DFT results

At the DFT-r2SCAN level, the 119Sn Mössbauer spectrum of ScIrCuSn (space group F-43m) shows a tin isomer shift referenced to SnO2 or CaSnO3 of 1.26 mm/s and a nuclear quadrupole splitting of Sn of 0.00 mm/s.

According to r²SCAN+rVV10, 119Sn Mössbauer spectroscopy of K2LiSnCl5 (space group Cmc21, no. 36) has a tin isomer shift referenced to SnO2 or CaSnO3 of 3.86 mm/s, a nuclear quadrupole splitting of Sn of 1.28 mm/s, an electric field gradient V_zz at Sn of -14.9 ×10²¹ V/m² and a (V_xx − V_yy)/V_zz at the Sn site of 0.49.